First-principles data

(101) surface of α-cristobalite SiO2 with a single-silanol density of 4.9 nm⁻², C atom (bonded to 3 H and Ga; one of 2 alike) of intact adsorbed GaMe2Cl, coverage 0.61 per nm²
functional: PBEsol ΔSCF on r2SCAN+rVV10 geometries
remark: its lab check passed, but had no case like this
C 1s core-level binding energy (CLBE, from the surface's pre-adsorption vacuum level, aligned to one measured peak): 289.40 eV

ordered Hf0.5Zr0.5O2 in Pc, pair made of Hf-site W and the H interstitial, net spin 2 μB at charge -1 and 1 μB at charge -2, in a metastable form at charge -1
functional: DFT-r2SCAN
remark: the host also self-traps holes; such energies were too low in their lab check
vertical luminescence energy for valence-band hole capture, initial defect charge -2: 2.60 eV

wurtzite GaN in P63mc, Li on Ga's site next to interstitial F, net spin 1 μB at charge -2 and 0 μB at charge -3
functional: DD-r2SCAN + one-dimensional multiphonon theory with HSE06 coupling
remark: the pair isn't bound at some charges; from an extrapolated curve; other routes probably dominate; such values missed their lab check badly, and real capture can be far faster
direct multiphonon-emission cross section for valence-band hole capture at 300 K, q = -3: 2.6e-21 cm²

Si(111), with one OH on each top Si atom, ordered monolayer of the silanetriol C12H28O3Si (O-H* + R-Si(OH)3 → O-Si(OH)2R* + H2O, R = dodecyl), 3.91 molecules per nm², 2 per cell
functional: r2SCAN+rVV10 on rev-vdW-DF2 geometries
remark: this kind of calculation missed its lab check; such changes were mostly too negative; the silanes aren't cross-linked
work function change upon coating (vacuum level shift, no band bending): 0.67 eV